Task: estimate the spin-polarised G0W0@HSE06 result for monoclinic NaMnF$_{4}$ (C2/m) (start: HSE06).
Answer: energy of the lowest unoccupied d state relative to the CBM (G0W0 on HSE06) 0.00 eV

Q: What does spin-polarised G0W0@HSE06 give for rhombohedral NaLi$_{2}$MoF$_{6}$ (R3) (start: HSE06)?
A: The energy of the lowest unoccupied d state relative to the CBM (G0W0 on HSE06) is 0.00 eV.